compound  symmetry  system  method  remark  result
ordered Mg0.75Cd0.25S  R-3m  -  HSEsol  -  net moment 0.00 μB per atom
Na2In2GeS6  Cc  -  HSE06+D3  -  net moment 0.00 μB per atom
CsPaO3  Pm-3m  -  r2SCAN meta-GGA  -  shear modulus 73 GPa; Young's modulus 187 GPa
LuInO3  P63cm  -  r2SCAN meta-GGA  -  calculated band gap 2.29 eV
germanium(IV) sulfide (GeS2)  Fdd2  temperature: 300  GGA-PBEsol  -  lattice thermal conductivity along c at 300 K by the Boltzmann equation in PBEsol 0.40 W/(m K)
monoclinic Dy2O3  C2/m  (40-1) surface  r²SCAN+rVV10  -  surface energy 1.46 J/m²
η-manganese(II) nitride  -  -  r2SCAN meta-GGA  -  density 6.05 g/cm³; energy above competing phases -57 meV/atom; cohesive energy 4.44 eV/atom; states at Fermi level 0.28 per eV per atom
cadmium diarsenide (CdAs2)  I4_122  (211) slab  r2SCAN meta-GGA  perhaps lowered by a distortion  surface energy 0.52 J/m²